amorphous phase of SrTiO₃, reaction Sr-O + HCl → Sr-Cl + H-O of one molecule with one Sr-O bond, typical site, 2.48 Å Sr–O bond between the attacked Sr (bonded to 6 O) and the leaving O (bonded to 1 Ti and 3 Sr, at 99°, 110° and 149° to the bond), product side / r2SCAN+rVV10 (remark: a learned potential made the glass; other bonds change too; the molecule falls apart with no barrier; the attacked bond doesn't fully break) / q_Bader(attacked Sr): 1.60 e / Bader charge of the leaving oxygen: -1.37 e / partial charge (Bader) on the molecule's Cl: -0.76 e / net atomic charge of the transferred H from Bader analysis: 0.62 e